Simulation summary

Crystal & Case & Theory & Remark & log10 of the net rate per site in s⁻¹ at 150 °C, ignoring competing reactions & log10 of the net rate per site in s⁻¹ at 250 °C, ignoring competing reactions & log10 of the net rate per site in s⁻¹ at 350 °C, ignoring competing reactions \\
\hline
methylated amorphous SiO2 with 2.8 Si-CH3/nm² and 1.4 OH/nm² (model of SiOCH) & reaction C-H* + RuO4 → C-(RuO4·H)* at a full inhibitor layer of butyltrihydroxysilane (bound by Si(nBu)(OH)3 → SiC4H11O3* + H*; 2.8 per nm²), less one molecule per cell,, in-plane cell area 1.45 nm², pressure of the gas 10 Pa & transition-state theory on HSE06-D3(BJ)//r²SCAN+rVV10 & not checked against measurements; its electronic state is in doubt; one patch of a glass that a learned potential made; the slab may have a lower form; with estimated vibrations & -6.0 & -5.0 & -4.3 \\